## Cu₃P₂Sc (P3̄m1, No. 164), constrained to the YCu₃P₂ lattice
r²SCAN results
avg. NN distance r_NN: 2.453 angstrom
Sc-site bond length averaged over the 14 nearest neighbours: 3.003 angstrom

## GdAG (gadolinium aluminium garnet), constrained to the Gd₃Ga₅O₁₂ lattice
GGA-PBEsol results
avg. NN distance r_NN: 1.906 angstrom
mean first-shell distance at the Al site: 1.888 angstrom

## AlB3As4 (R3m), on the lattice of AlB3P4
r²SCAN results
avg. NN distance r_NN: 2.021 angstrom
mean first-shell distance at the As site: 2.019 angstrom

## α-caesium lead bromide, uniaxially strained by +1% along [110], zero transverse strain
r²SCAN results
avg. NN distance r_NN: 3.224 angstrom
d_min(Cs–first shell): 4.203 angstrom
longest center-to-vertex distance in the Cs coordination polyhedron: 4.245 angstrom

## Al₅As₄InP₂ (P3m1, No. 156), -1.5% biaxial strain parallel to (0001), zero out-of-plane strain
HSE06 results
avg. NN distance r_NN: 2.410 angstrom
d_min(Al–first shell): 2.360 angstrom
longest center-to-vertex distance in the Al coordination polyhedron: 2.441 angstrom

## AsISe (P1̄, No. 2), constrained to the AsSI lattice
rVV10 results
avg. NN distance r_NN: 2.707 angstrom
Se-site bond length averaged over the 2 nearest neighbours: 2.586 angstrom

## Co₂HfS₈Zr₂ (C2/m, No. 12), constrained to the Mn₂HfZr₂S₈ lattice
GGA-PBEsol results
avg. NN distance r_NN: 2.391 angstrom
Co-site bond length averaged over the 5 nearest neighbours: 2.350 angstrom

## Al₆NbZr (Amm2, No. 38), constrained to the ZrNbZn₆ lattice
r²SCAN results
avg. NN distance r_NN: 2.767 angstrom
Al-site bond length averaged over the 12 nearest neighbours: 2.805 angstrom

## FeN₄Ta (P2₁2₁2, No. 18), constrained to the FeRuN₄ lattice
r²SCAN results
avg. NN distance r_NN: 1.569 angstrom
Ta-site bond length averaged over the 6 nearest neighbours: 2.061 angstrom

## Ge₃Lu (Cmcm, No. 63), constrained to the TiGe₃ lattice
r²SCAN results
avg. NN distance r_NN: 2.502 angstrom
Lu-site bond length averaged over the 10 nearest neighbours: 2.806 angstrom

## Cd2Zn3Ga3 (R32), +3% biaxial strain in the (0001) plane, other dimensions held
r²SCAN results
avg. NN distance r_NN: 2.740 angstrom
d_min(Ga–first shell): 2.670 angstrom
longest center-to-vertex distance in the Ga coordination polyhedron: 3.360 angstrom

## GaGeRh₂Y (P4/nmm, No. 129), constrained to the YRh₂GaSi lattice
GGA-PBEsol results
avg. NN distance r_NN: 2.536 angstrom
Ge-site bond length averaged over the 5 nearest neighbours: 2.408 angstrom